{"formula": "Ti3InN4", "sg": "Pm-3m", "xc": "PBE", "remark": "doubtful: it includes the strain energy of another functional's geometry", "E_f [eV atom⁻¹]": -1.18}